the reaction SiCl2CH2CHCH2* → CH2CHCH2* + SiCl2* on Ni/Si-terminated NiSi(111) was studied in r²SCAN+rVV10//rev-vdW-DF2 (remark: the same calculation in rev-vdW-DF2 missed its lab check; the saddle has no imaginary mode on a rigid slab), where its activation barrier from the adsorbed reactant equals 1.38 eV.
Within ωB97M-V//ωB97X-D3(BJ), gaseous VCp2 (name: bis(cyclopentadienyl)vanadium) is found to have a ground-state spin multiplicity of 4.
An O atom (bonded to 2 In, 1 Ga and 1 Zn; 2.89 Å from the defect) at interstitial H (charge -1; as H on metal; nearest metals Zn at 1.6 Å, In at 2.3 Å, In at 2.6 Å, Ga at 3.4 Å and In at 3.6 Å) in amorphous 2:2:1 indium-gallium-zinc oxide was studied in r2SCAN (remark: not checked against measurements; a learned potential made the glass; usually not the lowest form at this charge; without the cell's charged background, about 0.2 eV higher per unit of positive charge; with the core hole its sign may differ), where its initial-state O 1s binding-energy shift (relative to its element's mean in the defect-free film) equals 0.08 eV and its initial-state O 1s binding-energy shift (relative to the same atom without the defect) equals -0.06 eV.
NaCl-type AlN with 4.17% Mg and 2.08% V substitution on the cation sublattice (cell and ions relaxed to zero stress, single Al45Mg2VN48 SQS cell) was studied in r²SCAN+rVV10 (remark: this method missed its lab check), where its energy relative to the wurtzite phase equals 269.9 meV per formula unit.
Within r2SCAN, a Zn atom (neighbours O at 1.96, 2.08 and 2.12 Å; H at 1.62 Å; nearest metal Zn at 2.88 Å; 1.62 Å from the defect) at an O vacancy holding one H (charge -1; as H on metal; the missing O was bonded to 1 In, 1 Ga and 1 Zn; nearest metals Ga at 1.4 Å, In at 1.7 Å, Zn at 2.2 Å, Zn at 3.3 Å and In at 3.5 Å) in amorphous InGaZnO4 (remark: not checked against measurements; a learned potential made the glass; metals trap two of the electrons, and in HSE06 such forms are almost never as stable as charge +1; without the cell's charged background, about 0.2 eV higher per unit of positive charge; with the core hole its sign may differ) is found to have an initial-state Zn 1s binding-energy shift (relative to its element's mean in the defect-free film) of 0.46 eV and an initial-state Zn 1s binding-energy shift (relative to the same atom without the defect) of 0.56 eV.
Within r²SCAN+rVV10, the reaction SiH2Cl2(g) → SiHCl2* + H* (dissociative adsorption) at two neighbouring rebonded atoms at a step's foot (bare Si and bare Si) on clean Si(001)-2x1, rebonded SB-stepped (slab model with a 4.73 nm² lateral cell) (remark: a structure isn't fully relaxed; the steps were kept buckled, though a level form with spins is lower in some methods) is found to have a length of the new Si-Si bond in the product of 2.33 Å and a length of the new H-Si bond in the product of 1.49 Å.
Within PBE0-D3(BJ)/SMD//B3LYP-D4, the aqueous cleavage of the Si-N bond of SiF-NH at a corner of the cage Si4(NH)6, whose other corners bear H (a cluster model of silicon nitride) by F⁻ (3 further explicit waters, etchant at 1 mol/L, associative path) (remark: this method missed its lab check; ωB97M-V's Si-N barriers are far below those from measured etch rates) is found to have a Gibbs energy barrier at 25 °C (largest rise from the reactants or any minimum reached first) of 58.8 kJ/mol and a log10 of the Eyring rate per bond in s⁻¹ (25 °C, 1 mol/L of etchant) of 2.5.
Within harmonic transition-state theory on rev-vdW-DF2, Al(CH3)2I(ads) → Al(CH3)I(ads) + CH3(ads) on Cu(111) (remark: this method missed its lab check on barriers) is found to have a log10 of the forward rate constant in s⁻¹ (200 °C) of 5.3, a log10 of the forward rate constant in s⁻¹ (300 °C) of 6.4, a log10 of the forward rate constant in s⁻¹ (400 °C) of 7.3 and a log10 of the reaction probability per collision from the gas (300 °C) of 0.0.
The reaction [C2H3O2]* + Hf(MeCp)2Me2 → Me* + [C2H3O2]Hf(MeCp)2Me (Hf(MeCp)2Me2 = dimethylbis(methylcyclopentadienyl)hafnium) at a full inhibitor layer of acetic acid (bound by AcOH + OH* → C2H3O2* + H2O; 3.4 per nm²) on a-SiO2 (4.1 OH/nm²) (1.45 nm² of surface per supercell) was studied in ωB97M-V//r²SCAN+rVV10 (remark: not checked against measurements; an unconfirmed saddle; one patch of a glass that a learned potential made; the slab has a lower form), where its transition-state energy (relative to the separated reactants) equals 0.46 eV and its activation barrier (from the adsorbed state) equals 1.44 eV.
the gas-phase dissociative ionization e⁻ + P(OEt)2 → P(OEt)⁺ + OEt + 2 e⁻ was studied in CCSD(T)//ωB97X-D3(BJ) (remark: not checked against measurements; a structure keeps a stray imaginary mode), where its thermochemical threshold energy at 0 K equals 11.33 eV.
Within optB88-vdW//r²SCAN+rVV10, Mo(CO)6 adsorbed on a full inhibitor layer of pyridine (bound by pyridine → C5H4N* + ½ H2; 4.6 per nm²) on bare Mo(110) (1.54 nm² cell) (remark: not checked against measurements) is found to have a molecular adsorption energy (negative if bound) of -0.57 eV.
Within HSE06 on r²SCAN geometries, an In atom (neighbours O at 2.05, 2.07 and 2.12 Å; nearest metal Zn at 2.73 Å; 1.63 Å from the defect) with the most spin in its sphere at an O vacancy (charge +1; the missing O was bonded to 1 In and 3 Zn; nearest metals In at 1.6 Å, Zn at 2.0 Å, Zn at 2.2 Å, Zn at 2.6 Å and Zn at 3.0 Å) in amorphous In-Ga-Zn oxide (In:Ga:Zn = 5:1:6) (remark: a learned potential made the glass; this form is never the stable one in HSE06) is found to have a net s spin on the atom (in its PAW sphere) of 0.102 electrons, a net p spin on the atom (in its PAW sphere) of 0.085 electrons and a net d spin on the atom (in its PAW sphere) of 0.010 electrons.
Within ωB97M-V//ωB97X-D3(BJ), SF4 → SF3 + F (gas phase) (remark: not checked against measurements) is found to have a bond dissociation energy at 0 K of 4.06 eV.
Ir_3 on single-layer MoS2 (without surface reaction) was studied in PBEsol (remark: the same calculation in r2SCAN+rVV10 missed its lab check; rests on an intact structure that is metastable against reacting with the surface), where its energy of the heaped or upright form less the flat-lying form equals 0.11 eV.
AlMe3 adsorbed on zinc-blende ZnS(110), with one H2S for each top Zn, a third of them split into SH and H (associative (non-dissociative) adsorption at 0.82 nm⁻²) was studied in HSE06-D3//r²SCAN+rVV10 (remark: not checked against measurements; counts from the monomer, though the vapour can be largely dimers), where its adsorption energy (negative if bound) equals -1.06 eV.
octafluorocyclobutane adsorbed on Si0.5Ge0.5(100)-(2×1), with one H on each dimer atom (coverage 0.82 per nm², intact) was studied in rev-vdW-DF2//r²SCAN+rVV10 (remark: not checked against measurements; one random arrangement of the alloy), where its adsorption energy (negative if bound) equals -0.24 eV.
the dissociation of adsorbed O3 into adsorbed O2 and O on O-precovered Rh(111) (9.9 O atoms per nm²) (slab area 1.01 × 10⁻¹⁴ cm² per cell) was studied in r²SCAN+rVV10//rev-vdW-DF2 (remark: the same calculation in rev-vdW-DF2 missed its lab check on clean surfaces' barriers; the saddle has no imaginary mode on a rigid slab; the layer rearranges into a higher form than its reference, and a lower one may exist; the search may have missed a lower arrangement of the layer; the slab's lower magnetic state isn't used), where its energy of the transition state relative to the gas-phase reactant equals -1.10 eV.
Within B2GP-PLYP-D3(BJ)//ωB97X-D3(BJ), the gas-phase dissociation MoCl4(NMe2) → MoCl4 + NMe2 (remark: not checked against measurements; spin-contaminated) is found to have a bond dissociation energy at 0 K of 1.88 eV.
a free-standing (001) film of 10 cation layers cut from anatase (I41/amd) TiO2 (bare) was studied in r²SCAN+rVV10 (remark: not checked against measurements; the k-mesh can miss a band edge), where its electron affinity (from the bulk band edge, mean of both faces) equals 4.67 eV.
Within r²SCAN+rVV10, the reaction Sn-O + HF → Sn-F + H-O of one molecule with one Sn-O bond in amorphous SnO2 (at one 2.02 Å bond picked as typical, with the attacked Sn bonded to 6 O, and the leaving O to 3 Sn at angles of 123° and 139° to the bond, in the product) (remark: a learned potential made the glass; other bonds change too; the molecule splits at another bond first; the attacked bond doesn't fully break) is found to have a Bader charge of the attacked Sn of 2.57 e, a Bader charge of the leaving O of -1.28 e, a Bader charge of the molecule's F of -0.80 e and a Bader charge of the transferred H of 0.65 e.
Within LC-ωPBE-D3(BJ)/SMD//B3LYP-D4, the aqueous cleavage of the Si-Cl bond of Si(SiH3)3-Cl (a cluster model of silicon after a halogen's etch) by HO2⁻ (keeping its O-O bond) (3 additional explicit H₂O, etchant at 1 mol L⁻¹, associative reaction path) (remark: this method missed its lab check; the change with temperature is unreliable; rough, as its top isn't a saddle) is found to have a log10 of the Eyring rate per bond in s⁻¹ (80 °C, 1 mol/L of etchant) of 5.4.
A Xe atom (bonded to W of the surface) of reacted XeF2 (split into Xe (on W) and 2 × F (on W)) on bare W(110) surface (at a coverage of 0.88/nm²) was studied in PBEsol ΔSCF on r²SCAN+rVV10 geometries (remark: its lab check passed, but had no case like this; other products may be lower), where its core-level Xe 3d5/2 binding energy (from the Fermi level, calibrated to one measured line) equals 670.11 eV.
Si-terminated TaSi2(10-12) with one Si atom in the surface plane replaced by F (optimized geometry has F off its nominal site) was studied in BEEF-vdW on rescaled rev-vdW-DF2 geometries (remark: the same calculation in rev-vdW-DF2 missed its lab check on pure metals), where its substitution energy (F taken from gaseous HF minus ½ H2, Si returned to solid Si) equals -0.50 eV and its segregation energy (from the like site 4.2 Å deep, negative if this site is favored) equals -3.68 eV.
Within PBE0-D3(BJ)//ωB97X-D3(BJ), the gas-phase dissociative ionization e⁻ + Te(OH)2 → Te(OH)⁺ + OH + 2 e⁻ (remark: not checked against measurements) is found to have a thermochemical threshold energy at 0 K of 11.35 eV.